| crystal | space group | method | result |
|---|---|---|---|
| SrCaSi2P4 | I-4 | GW (G0W0 from r²SCAN) | calculated minimum direct band gap 2.41 eV; quasiparticle residue at the top of the valence band 0.76; quasiparticle weight at the conduction band minimum 0.78; calculated band gap with SOC 2.31 eV; calculated direct gap Eg,dir with spin-orbit coupling included 2.41 eV |
| Sr2Mg3Pd2 | C2/m | r2SCAN meta-GGA | maximum ρλ over the transport axes 19.7 ×10⁻¹⁶ Ω m² |
| NbSb | P213 | r2SCAN meta-GGA | imaginary part of the interband dielectric function at 0.5 eV 83; imaginary part of the interband dielectric function at 0.75 eV 40; imaginary part of the interband dielectric function at 1 eV 22; imaginary part of the interband dielectric function at 1.25 eV 14; imaginary part of the interband dielectric function at 1.5 eV 16; imaginary part of the interband dielectric function at 2 eV 20 |
| La6As3TeSe2 | C2/m | r²SCAN+rVV10 | Se 4p projected DOS at the Fermi level (states/eV per Se atom) 0.061 |